DFT results

Compound	Space group	Case	Method	Remark	Result
Li2RaGeSe4	I-42m	-	SOGGA	-	hole effective mass m_h* harmonically averaged over directions 0.718 m_0
C3H20N4O10	Fmm2	-	HSE06+D3(BJ)	doubtful	hole effective mass m_h* harmonically averaged over directions 5.946 m_0
BiAlO3	R3m	-	r²SCAN	-	hole effective mass m_h* harmonically averaged over directions 1.389 m_0; median energy of optical transitions 7.032 eV
TlVF8	Amm2	uniaxial strain ε = +2% along [001]	GGA-PBEsol	doubtful	hole effective mass m_h* harmonically averaged over directions 0.892 m_0